Computed values

crystal & symmetry & functional & result \\
\hline
monoclinic cesium rubidium lead fluoride CsRb$_2$Pb$_2$F$_7$ & C2/m & DFT (r2SCAN) & electrons per atom (filled shells, Pb 6p) 0.7; band centre from the valence band top (filled shells, Pb 6p) -4.10 eV; electrons per atom (filled shells, F 2p) 5.7; band centre from the valence band top (filled shells, F 2p) -3.33 eV \\
MgCo6As3P & P-6m2 & DFT (r2SCAN) & states at the Fermi level 0.31 per eV per atom \\